r²SCAN gives the orthorhombic CuIn₃P₂Te₂ (112) surface (space group #42) a surface energy of 0.51 J/m².
r²SCAN predicts that the triclinic Ti₄Ta₂Nb₅ (01-3) surface (space group #2) has a surface energy of 2.14 J/m².
r2SCAN+rVV10 gives the monoclinic Sn₂P₂Se₆ (10-3) surface (space group #7) a surface energy of 0.31 J/m².
r2SCAN+rVV10 predicts that the hexagonal MgAuGa (30-32) surface (space group #189) has a surface energy of 1.08 J/m².
r²SCAN gives the orthorhombic CoRu (001) surface (space group #51) a surface energy of 2.59 J/m².
r²SCAN predicts that the (113) surface of La2ZnO4 (space group P42/ncm) has a surface energy of 0.93 J/m².
r2SCAN+rVV10 predicts that the orthorhombic CsAgSe₄ (013) surface (space group #19) has a surface energy of 0.30 J/m².
r²SCAN gives the tetragonal Ga₂SiSe (110) surface (space group #122) a surface energy of 0.72 J/m².
r2SCAN+U predicts that the monoclinic Ca₃ZnNi₄(SO₄)₈ (20-3) surface (space group #12) has a surface energy of 0.55 J/m².
r²SCAN gives the orthorhombic Lu₂PdO₄ (311) surface (space group #64) (remark: may be polar) a surface energy of 1.61 J/m².
r²SCAN predicts that the tetragonal Sc₂Ir₅SiB₂ (211) surface (space group #127) has a surface energy of 2.06 J/m².
r2SCAN+rVV10 gives the (11-26) surface of AgPbBr3 (space group R3c) a surface energy of 0.30 J/m².
r2SCAN+rVV10 gives the triclinic Ni₇PtSi₈ (10-1) surface (space group #2) (spin-unpolarized) a surface energy of 2.12 J/m².
r²SCAN predicts that the tetragonal Hf₅Si₄ (102) surface (space group #92) has a surface energy of 2.17 J/m².
r²SCAN gives the (001) surface of CdTi2O5 (space group Cmcm) a surface energy of 0.72 J/m².
r²SCAN gives the monoclinic PbBi₁₁F₃₆ (10-1) surface (space group #5) a surface energy of 0.54 J/m².
r²SCAN gives the (100) surface of ThGeO4 (space group I41/amd) a surface energy of 0.86 J/m².
r²SCAN gives the triclinic AgSi₂₉N₄₀ (011) surface (space group #1) a surface energy of 2.18 J/m².
r²SCAN predicts that the (111) surface of ScIn3O6 (space group Ia-3) has a surface energy of 1.02 J/m².
r2SCAN+rVV10 predicts that the (111) surface of Ag2S3 (space group Fdd2) has a surface energy of 0.35 J/m².
r²SCAN gives the monoclinic Zn₈MoTe₇O₃₂ (010) surface (space group #5) a surface energy of 0.69 J/m².
r2SCAN+rVV10 gives the rhombohedral Pr₂InTe (10-14) surface (space group #166) a surface energy of 0.78 J/m².
r²SCAN gives the triclinic Mn₂Al₁₃ (01-1) surface (space group #2) a surface energy of 1.13 J/m².
r²SCAN gives the monoclinic Ca₃HfSi₂O₉ (101) surface (space group #14) a surface energy of 1.18 J/m².